Computed values

According to DFT (r2SCAN), tetragonal Al2Ru2NdCaB [I4mm] has a formation energy of -0.54 eV per atom.
At the the study of a defect (r²SCAN, against HSE06's band edges, with one trapped carrier's self-interaction removed) level, the point defect Na_Ca in hexagonal V6Ca10O25 [P-6] shows a defect's formation energy in mid-gap, under the growth that favours it of 0.14 eV.
According to DFT (r2SCAN), orthorhombic ZrGe2 [Fddd] has a lowest plasma frequency of any direction of 5.25 eV, a highest plasma frequency of any direction of 5.72 eV, a plasma frequency along a of 5.39 eV, a plasma frequency along b of 5.72 eV, a plasma frequency along c of 5.25 eV and a root-mean-square Fermi velocity of 7.87 10⁵ m/s.
According to a learned potential, on a structure that the potential relaxed and DFT didn't, cubic Mg15Y6Si8 [Fm-3m] has a volume by a learned potential, on a structure that it relaxed and DFT didn't of 21.60 Å³ per atom, a formation energy by a learned potential, on a structure that it relaxed and DFT didn't of -0.272 eV per atom and an energy above rivals by a learned potential, on a structure that it relaxed and DFT didn't of 173 meV per atom.
According to r²SCAN+rVV10, the (012) surface of Cs2AgCrTe4 [Fddd] (remark: perhaps lowered by a distortion) has a surface energy of 0.24 J/m².
At the HSE06+D3 level, monoclinic Ca3Cd7O10H10Cl10 [P21/m] shows a volume of 15.6 Å³ per atom.
According to DFT (r2SCAN), hexagonal GaCo3Ta2 [P63/mmc] has a mean energy of a set of vacancies of 2.25 eV.
At the r²SCAN+rVV10 level, the (01-13) surface of B4As3S4 [P-3] (remark: perhaps lowered by a distortion) shows a surface energy of 0.42 J/m².